[PBEsol] monoclinic GeHfO3 [P2_1/m]: polarization-averaged long-wavelength refractive index = 2.318
[PBEsol] zincblende AlP, (111)-plane biaxial strain: +1.5%: polarization-averaged long-wavelength refractive index = 2.891, extraordinary minus ordinary refractive index = -0.026 [measured: unstrained AlP (F-43m): refractive index = 3.03 (near band-gap wavelength)]
[PBEsol] Ca2BN2Cl [R-3m]: polarization-averaged long-wavelength refractive index = 1.901, extraordinary minus ordinary refractive index = 0.103
[N12] cubic ordered Al0.25In0.75N [P-43m] (remark: doubtful): polarization-averaged long-wavelength refractive index = 2.876